{"formula": "PtPd2", "sg": "P-3m1", "xc": "r2SCAN meta-GGA", "lattice parameter along the a axis [angstrom]": 2.767, "c lattice constant [angstrom]": 13.58}
{"formula": "Na₂Li₂Ba₃SrH₁₂", "sg": "No. 115", "case": "point defect Pb_Li, site fraction 1/4", "xc": "DFT (PBE)", "lattice parameter along the a axis [angstrom]": 5.897, "c lattice constant [angstrom]": 8.533, "doped-site bond distance d_avg, averaged over the 6 nearest neighbours [angstrom]": 2.284, "per-atom volume change ΔV/V0 [%]": 8.260}
{"formula": "Hf3Zr2S5Te5", "sg": "P3m1", "xc": "r2SCAN+D3(BJ)", "lattice parameter along the a axis [angstrom]": 3.790, "c lattice constant [angstrom]": 31.84}
{"formula": "Pb2SSe", "sg": "R-3m", "case": "P substituting for S, 25% P", "xc": "DFT (PBEsol)", "lattice parameter along the a axis [angstrom]": 4.214, "c lattice constant [angstrom]": 20.73, "doped-site bond distance d_avg, averaged over the 6 nearest neighbours [angstrom]": 2.907, "per-atom volume change ΔV/V0 [%]": -1.481}
{"formula": "NiCuAl₂", "sg": "No. 10", "case": "point defect Si_Al (next to 6 Al, 2 Cu and 4 Ni), site fraction 1/16", "xc": "DFT (PBEsol)", "lattice parameter along the a axis [angstrom]": 4.267, "lattice constant b [angstrom]": 2.710, "c lattice constant [angstrom]": 4.672, "doped-site bond distance d_avg, averaged over the 12 nearest neighbours [angstrom]": 2.588, "per-atom volume change ΔV/V0 [%]": -0.694}
{"formula": "TiCu", "sg": "No. 38", "xc": "DFT (PBE)", "lattice parameter along the a axis [angstrom]": 4.471, "lattice constant b [angstrom]": 2.747, "c lattice constant [angstrom]": 14.28}
{"formula": "Ga₄PAs₂Sb", "sg": "No. 160", "xc": "DFT (PBEsol)", "lattice parameter along the a axis [angstrom]": 4.044, "c lattice constant [angstrom]": 39.71}
{"formula": "In₂Al₂N₃P", "sg": "No. 25", "case": "point defect Zn_Al (next to 2 N), site fraction 1/8", "xc": "DFT (PBEsol)", "lattice parameter along the a axis [angstrom]": 3.379, "lattice constant b [angstrom]": 3.516, "c lattice constant [angstrom]": 9.988, "doped-site bond distance d_avg, averaged over the 2 nearest neighbours [angstrom]": 2.075, "per-atom volume change ΔV/V0 [%]": -0.096}
{"formula": "Sn₂Si₆C₇Ge", "sg": "No. 156", "xc": "DFT (PBE)", "lattice parameter along the a axis [angstrom]": 3.287, "c lattice constant [angstrom]": 22.26}
{"formula": "BN", "sg": "No. 187", "case": "point defect S_N (site 1 of 2), site fraction 1/18", "xc": "rev-vdW-DF2", "remark": "doubtful: the cell's symmetry or starting geometry may have kept it from a lower structure", "lattice parameter along the a axis [angstrom]": 2.547, "c lattice constant [angstrom]": 6.460, "doped-site bond distance d_avg, averaged over the 3 nearest neighbours [angstrom]": 1.701, "per-atom volume change ΔV/V0 [%]": 2.606}
{"formula": "Mo3C2P", "sg": "R32", "case": "Te substituting for C, 1 in 8", "xc": "DFT (PBE)", "lattice parameter along the a axis [angstrom]": 5.374, "c lattice constant [angstrom]": 9.096, "doped-site bond distance d_avg, averaged over the 6 nearest neighbours [angstrom]": 2.560, "per-atom volume change ΔV/V0 [%]": 6.612}
{"formula": "IrPtO4", "sg": "P-421m", "case": "N substituting for O (next to 1 Ir and 2 Pt), 1 in 16", "xc": "DFT (PBE)", "lattice parameter along the a axis [angstrom]": 4.573, "c lattice constant [angstrom]": 6.380, "doped-site bond distance d_avg, averaged over the 3 nearest neighbours [angstrom]": 1.947, "per-atom volume change ΔV/V0 [%]": -0.129}
{"formula": "ordered Si₀.₅Sn₀.₅O₂", "sg": "No. 65", "xc": "DFT (PBE)", "lattice parameter along the a axis [angstrom]": 6.506, "lattice constant b [angstrom]": 6.328, "c lattice constant [angstrom]": 2.979, "density [g cm⁻³]": 5.708, "⟨dNN⟩ [angstrom]": 1.854, "average distance from Si to its 6 nearest neighbors [angstrom]": 1.846}
{"formula": "ordered Sc₀.₆In₀.₄N", "sg": "No. 166", "xc": "DFT-LDA", "lattice parameter along the a axis [angstrom]": 3.204, "c lattice constant [angstrom]": 38.49, "density [g cm⁻³]": 6.328, "⟨dNN⟩ [angstrom]": 2.233, "average distance from In to its 6 nearest neighbors [angstrom]": 2.292}
{"formula": "HfMoN₂", "sg": "No. 156", "xc": "r2SCAN meta-GGA", "lattice parameter along the a axis [angstrom]": 2.980, "c lattice constant [angstrom]": 5.605}
{"formula": "Hf₄CNS₂", "sg": "No. 164", "xc": "DFT (PBE)", "lattice parameter along the a axis [angstrom]": 3.365, "c lattice constant [angstrom]": 11.96}
{"formula": "ordered Ge₀.₅Si₀.₅O₂", "sg": "No. 113", "xc": "DFT (PBE)", "lattice parameter along the a axis [angstrom]": 4.364, "c lattice constant [angstrom]": 5.624}
{"formula": "GeSi8C3", "sg": "P3m1", "case": "B substituting for C (site 3 of 3), 1 in 9", "xc": "DFT (PBEsol)", "lattice parameter along the a axis [angstrom]": 3.393, "c lattice constant [angstrom]": 17.87, "doped-site bond distance d_avg, averaged over the 4 nearest neighbours [angstrom]": 2.053, "per-atom volume change ΔV/V0 [%]": 0.888}
{"formula": "W₅S₄Se₂Te₄", "sg": "No. 8", "case": "point defect Sb_W (next to 3 S, 2 Se and 1 Te), with 10% antimony", "xc": "r2SCAN+D3(BJ)", "lattice parameter along the a axis [angstrom]": 19.35, "lattice constant b [angstrom]": 3.415, "c lattice constant [angstrom]": 10.21, "doped-site bond distance d_avg, averaged over the 6 nearest neighbours [angstrom]": 2.715, "per-atom volume change ΔV/V0 [%]": 3.509}
{"formula": "MnSe", "sg": "R-3m", "case": "Ga substituting for Mn, 1 in 14", "xc": "DFT (PBEsol)", "lattice parameter along the a axis [angstrom]": 3.743, "c lattice constant [angstrom]": 9.214, "doped-site bond distance d_avg, averaged over the 6 nearest neighbours [angstrom]": 2.692, "per-atom volume change ΔV/V0 [%]": 0.353}
{"formula": "wurtzite CdO", "sg": "No. 186", "case": "biaxially strained by -1% in the (0001) plane", "xc": "DFT (PBEsol)", "lattice parameter along the a axis [angstrom]": 3.601}
{"formula": "MgCd₄ZnTe₆", "sg": "No. 8", "case": "point defect Sb_Cd (site 4 of 4), site fraction 1/12", "xc": "DFT (PBE)", "lattice parameter along the a axis [angstrom]": 15.31, "lattice constant b [angstrom]": 4.618, "c lattice constant [angstrom]": 13.19, "doped-site bond distance d_avg, averaged over the 4 nearest neighbours [angstrom]": 3.095, "per-atom volume change ΔV/V0 [%]": 1.270}
{"formula": "Zr₂TiN₃", "sg": "No. 164", "case": "point defect Hf_Ti, site fraction 1/4", "xc": "DFT (PBEsol)", "lattice parameter along the a axis [angstrom]": 3.164, "c lattice constant [angstrom]": 7.734, "doped-site bond distance d_avg, averaged over the 6 nearest neighbours [angstrom]": 2.202, "per-atom volume change ΔV/V0 [%]": 1.669}
{"formula": "ordered SnS₁.₅Te₀.₅", "sg": "No. 156", "case": "point defect Bi_Te, site fraction 1/4", "xc": "PBE+D3(BJ)", "lattice parameter along the a axis [angstrom]": 3.719, "c lattice constant [angstrom]": 12.45, "doped-site bond distance d_avg, averaged over the 3 nearest neighbours [angstrom]": 3.031, "per-atom volume change ΔV/V0 [%]": 2.173}
{"formula": "SrMg₂As₂", "sg": "No. 164", "case": "point defect Sb_Mg, at a (0001) biaxial strain of -3% (ordered structure's axes), site fraction 1/12", "xc": "DFT (PBE)", "lattice parameter along the a axis [angstrom]": 4.311, "c lattice constant [angstrom]": 7.732, "doped-site bond distance d_avg, averaged over the 4 nearest neighbours [angstrom]": 2.888, "per-atom volume change ΔV/V0 [%]": 2.119}
{"formula": "PtS-type PtO", "xc": "r2SCAN meta-GGA", "lattice parameter along the a axis [angstrom]": 3.128, "c lattice constant [angstrom]": 5.299, "experiment": "a = 3.04, c = 5.33 Å (B17 type)"}
{"formula": "TaSiC₂", "sg": "No. 156", "xc": "DFT (PBEsol)", "lattice parameter along the a axis [angstrom]": 3.191, "c lattice constant [angstrom]": 16.46}
{"formula": "Mn2AlB2 MAB phase", "sg": "Cmmm", "case": "Co substituting for Mn, 1 in 10", "xc": "DFT (PBEsol)", "lattice parameter along the a axis [angstrom]": 2.879, "lattice constant b [angstrom]": 11.00, "c lattice constant [angstrom]": 2.790, "doped-site bond distance d_avg, averaged over the 6 nearest neighbours [angstrom]": 2.131, "per-atom volume change ΔV/V0 [%]": 0.117}
{"formula": "InGaO₃", "sg": "No. 161", "xc": "DFT (PBEsol)", "lattice parameter along the a axis [angstrom]": 5.261, "c lattice constant [angstrom]": 13.80, "density [g cm⁻³]": 7.003, "⟨dNN⟩ [angstrom]": 1.978, "average distance from In to its 6 nearest neighbors [angstrom]": 2.182}
{"formula": "Sn₂CGe", "sg": "No. 156", "case": "point defect Bi_Ge, site fraction 1/9", "xc": "DFT (PBE)", "lattice parameter along the a axis [angstrom]": 3.968, "c lattice constant [angstrom]": 6.778, "doped-site bond distance d_avg, averaged over the 4 nearest neighbours [angstrom]": 2.855, "per-atom volume change ΔV/V0 [%]": 2.260}
{"formula": "SnSi₂Ge₃", "sg": "No. 8", "xc": "DFT (PBEsol)", "lattice parameter along the a axis [angstrom]": 7.020, "lattice constant b [angstrom]": 12.16, "c lattice constant [angstrom]": 7.029, "angle between the a and c axes of the conventional cell [°]": 109.4}
{"formula": "WMo3S4Te4", "sg": "Pm", "xc": "rev-vdW-DF2", "lattice parameter along the a axis [angstrom]": 5.762, "lattice constant b [angstrom]": 3.346, "c lattice constant [angstrom]": 13.57}